DFT results

## P-62m TaN(10-11) on F-43m BeS(100), fit 2
r²SCAN+rVV10 with HSE06 band edges results
remark: this method failed a lab check: a barrier's change between two metals on one substrate
Schottky barrier height for electrons: 1.82 eV
Schottky barrier height for holes: 2.25 eV

## orthorhombic Ge1 Si7 Ti4(211) [I2₁2₁2₁]
r2SCAN results
surface energy per unit area: 1.86 J m⁻²

## I-42m Cu2HgSiTe4(001) on Pn-3m Cu2O(110), fit 2
r²SCAN+rVV10 results
shortest nearest-neighbor distance across the interface: 1.98 angstrom

## body-centered cubic Nb(100) on top of rhombohedral AgScO₂(01-12)
r²SCAN+rVV10 results
remark: this method failed a lab check: work of separation
W_sep: 2.75 J m⁻²

## NaCl-type HoAs(100) on top of cubic InSb(100)
r²SCAN+rVV10 results
shortest nearest-neighbor distance across the interface: 2.72 angstrom
potential step due to the interface dipole: -0.361 eV

## GaAs₀.₀₆₂₅P₀.₇₅Sb₀.₁₈₇₅/AlGaP (Al fraction 0.0625) interface, (001) orientation, at the in-plane lattice constant of GaP
HSE06 + SOC results
conduction band offset ΔEc (positive if lower in GaAs₀.₀₆₂₅P₀.₇₅Sb₀.₁₈₇₅): 0.106 eV
valence band offset ΔEv (positive if lower in Al₀.₀₆₂₅Ga₀.₉₃₇₅P): 0.714 eV
theoretical band gap Eg of GaAs₀.₀₆₂₅P₀.₇₅Sb₀.₁₈₇₅: 1.41 eV
theoretical band gap Eg of Al₀.₀₆₂₅Ga₀.₉₃₇₅P: 2.22 eV

## Si(100)/YGe interface
r2SCAN results
interfacial energy σ: 0.305 J m⁻²

## hexagonal VP(10-10) on a cubic CdSe(100) substrate
r²SCAN+rVV10 with HSE06 band edges results
remark: this method failed a lab check: a barrier's change between two metals on one substrate
Schottky barrier height for electrons: 0.0250 eV
Schottky barrier height for holes: 1.37 eV

## hexagonal GaN(11-20) on top of cubic AlP(110)
r²SCAN+rVV10 results
W_sep: 1.69 J m⁻²
shortest nearest-neighbor distance across the interface: 1.79 angstrom
potential step due to the interface dipole: -0.685 eV

## Fd-3m La2Zr2O7(110) on R-3c LaAlO3(10-14)
r²SCAN+rVV10 with HSE06 band edges results
valence band offset ΔEv (positive if lower in LaAlO₃): 0.0844 eV
conduction band offset ΔEc (positive if lower in LaAlO₃): 0.388 eV

## trigonal Mg₄Ta₂O₉(0001)/hexagonal AlN(10-10)
r²SCAN+rVV10 with HSE06 band edges results
valence band offset ΔEv (positive if lower in AlN): -1.99 eV
conduction band offset ΔEc (positive if lower in AlN): -1.74 eV

## P4/mmm SrNb4O6(001) on Fd-3m C(100)
r²SCAN+rVV10 results
shortest nearest-neighbor distance across the interface: 2.06 angstrom

## Pm-3m AuZn(110) on Ibam Ba2ZnAs2(010)
r²SCAN+rVV10 results
shortest nearest-neighbor distance across the interface: 2.43 angstrom
potential step due to the interface dipole: 2.51 eV

## trigonal strontium zinc niobate [P-3m1]
r2SCAN results
W_adh with Pd(001) (DFT, r²SCAN): 1.32 J m⁻²

## tetragonal MnAl(101) on top of hexagonal WC(10-10)
r²SCAN+rVV10 results
W_sep: 4.45 J m⁻²
shortest nearest-neighbor distance across the interface: 1.88 angstrom
contact potential across the interface: -0.697 eV

## Cmcm ZrSi2(010) on Pm-3m RbGeI3(100)
r²SCAN+rVV10 with HSE06 band edges results
remark: this method failed a lab check: a barrier's change between two metals on one substrate
Schottky barrier height for electrons: 0.796 eV
Schottky barrier height for holes: -0.438 eV

## tetragonal CsN₃(112) on top of monoclinic Ga₂O₃(100)
r²SCAN+rVV10 results
W_sep: 0.688 J m⁻²
shortest nearest-neighbor distance across the interface: 2.14 angstrom
potential step due to the interface dipole: -1.98 eV

## orthorhombic Tl₂BeF₄(001) on top of rhombohedral MoS₂(0001)
r²SCAN+rVV10 results
W_sep: 0.257 J m⁻²
shortest nearest-neighbor distance across the interface: 3.27 angstrom
potential step due to the interface dipole: 0.0613 eV

## fcc Ni(100) on top of rhombohedral NiCl₂(0001)
r²SCAN+rVV10 results
remark: this method failed a lab check: work of separation
W_sep: 0.738 J m⁻²

## R-3m Ba2NF(10-14) on F-43m ZnSe(100)
r²SCAN+rVV10 results
W_sep: 1.10 J m⁻²
shortest nearest-neighbor distance across the interface: 1.87 angstrom
potential step due to the interface dipole: -1.73 eV

## rhombohedral B₆P(10-11) on top of cubic InP(110)
r²SCAN+rVV10 results
W_sep: 2.28 J m⁻²
shortest nearest-neighbor distance across the interface: 2.01 angstrom
potential step due to the interface dipole: 1.03 eV

## monoclinic As₂Te₃(100)/rhombohedral RbErS₂(10-11), coincidence cell 2
r²SCAN+rVV10 with HSE06 band edges results
remark: 4f levels left out
valence band offset ΔEv (positive if lower in RbErS₂): 0.877 eV
conduction band offset ΔEc (positive if lower in RbErS₂): -1.62 eV

## cubic LaTe(100) on top of rhombohedral CdCl₂(0001)
r²SCAN+rVV10 results
remark: this method failed a lab check: work of separation
W_sep: 0.343 J m⁻²

## rhombohedral SnSb₂Te₄(0001)/ε-GaSe(0001)
r²SCAN+rVV10 with HSE06 band edges results
valence band offset ΔEv (positive if lower in GaSe): 0.673 eV
conduction band offset ΔEc (positive if lower in GaSe): -0.890 eV